Simulation summary

Ag2AuIn [P3m1] | PET-OMAD-S (machine-learned potential) | volume per atom 18.2 Å³ per atom
SrLa2RuO6 [R-3] | GW (G₀W₀@r2SCAN) | calculated energy gap between occupied and unoccupied states 1.569 eV
Mg6Ir [Cmcm], In substituting for Mg (next to 1 Ir and 8 Mg), 1 in 36 | DFT (PBEsol) | density of states N(E) averaged over approximately EF ± 0.4 eV 0.448 states/eV per atom
Tl2InTiCl6 [R-3], Pt at the Ti position, 1 in 4 | MS-PBEl (remark: doubtful: it includes the strain energy of another functional's geometry) | substitution energy 4.71 eV
ordered LuPt5As0.5P0.5 [I4/mmm] | PET-MAD-S 1.6 (machine-learned potential) | volume per atom 16.4 Å³ per atom
stannite Cu2ZnGeTe4, Pb at the Cu position, 1 in 8 | PET-MAD-S 1.6 (machine-learned potential) | substitution energy 1.02 eV
Ba3SSe2 [P-3m1], Br at the S position, 1 in 4 | r2SCAN meta-GGA | substitution energy 0.72 eV
V4WRu [P4/mmm], (101) surface, 11.3 Å film | vdW-DF3-opt1 | electron work function 4.06 eV
ZrTa3C4 [I4/mmm], neutral Zr on the Ta site (site 2 of 2), 40-atom cell, from the pure elements | r2SCAN meta-GGA | E_f -0.86 eV
CaIr2GaSi, (100) film, about 8 Å thick (on the ordered crystal's own axes), with La for the outermost Ca | HSE06 hybrid DFT | electron work function 3.93 eV
Au6Ag2Zn3 [C2/m], Pt at the Ag position, 1 in 6 | DFT (PBEsol) | substitution energy -0.24 eV
Ba2Ru7O18 [P-1] | r2SCAN+rVV10 | density of states N(E) averaged over approximately EF ± 0.4 eV 0.599 states/eV per atom
In3Ga2AlN6 [P2], neutral N monovacancy (next to 2 Ga and 2 In), 24-atom cell, from the pure elements | PET-OMat-S+D3(BJ) (machine-learned potential) | E_f 1.88 eV
Nb2Co3Cu [R-3m], neutral Nb monovacancy, 24-atom cell | PBEsol+DMFT | highest long-lived on-site d-electron moment in the paramagnetic (PM) phase 0.402 Bohr magnetons | largest unscreened (instantaneous) d-shell local moment 1.770 Bohr magnetons
InGa2Te3 [Cm] | HSE06+D3(BJ) | effective mass of electrons 0.20 m_0
BaMg2Au2 [I4/mmm], Li at the Au position, 1 in 10 | PET-OMat-S (machine-learned potential) | substitution energy 1.51 eV
Ir4PtAl5 [P4/mmm], (110) surface, 4.1 Å film | HSE06 hybrid DFT | calculated band-gap energy 0.00 eV
CaCuF6 [R-3], neutral Ca monovacancy, 32-atom cell, from the pure elements | DFT-LDA (remark: doubtful: it includes the strain energy of another functional's geometry) | E_f 13.61 eV
LaCoBC [P4/nmm], neutral C interstitial, 32-atom cell | r2SCAN meta-GGA | largest host-atom relaxation distance 0.371 Å
Cu2TeCl6 [R-3], 2D sheet, 1 layer | mBEEF | E_vac − E_CBM 4.41 eV
LaCuAuGe2 [I-4m2], (100) surface, 10.7 Å film | DFT (PBEsol) | γ_surf 1.30 J/m²
Nb8RuAl3C4 [Imm2] | rSCAN | density of states N(E) averaged over approximately EF ± 0.4 eV 0.390 states/eV per atom
Ni2AgAl3 [P3m1] | PET-OMat-S (machine-learned potential) | elastic stiffness c44 39.00 GPa | νH 0.350 | aggregate compressional wave velocity VP 5.261 km/s | polycrystalline transverse sound velocity 2.526 km/s | Debye temperature (elastic) 349.7 K
Ti3TaIn2 [P-3m1], (10-10) surface, 12.1 Å film | DFT (PBEsol) | electron work function 4.01 eV
Mg2PbS3 [P-3m1], (11-20) surface, 7.6 Å film | WC | valence band maximum below the vacuum level 5.05 eV
ordered In0.6Ga0.4P0.8As0.2 [I-4m2], Si at the As position, 1 in 5 | r2SCAN meta-GGA | lattice constant a 4.046 Å | c 29.21 Å | average distance from the impurity site to the 4 nearest atoms 2.540 Å | volumetric strain based on volume per atom -0.140 %
CdS [R3m], neutral S monovacancy (site 3 of 3), 24-atom cell, S-rich | r2SCAN+D3(BJ) | E_f 3.25 eV
SrNiH6 [R-3m], (11-20) surface, 11.6 Å film | HSE06 hybrid DFT | calculated minimum direct band gap 2.912 eV
NiPtSe4 [P1] | rVV10 | E_f -0.29 eV atom⁻¹
Mn4GaAl5 [C2/m], (100) surface, 5.9 Å film | HSE06 hybrid DFT | calculated band-gap energy 0.00 eV
SC16 GaAs [Pa-3], N at the As position, 1 in 16 | SCAN+rVV10 (remark: doubtful: it includes the strain energy of another functional's geometry) | substitution energy 0.93 eV
Th2N2Se [P-3m1], (11-20) surface, 4.0 Å film | r2SCAN+SOC (remark: doubtful: it includes the strain energy of another functional's geometry) | γ_surf 1.14 J/m²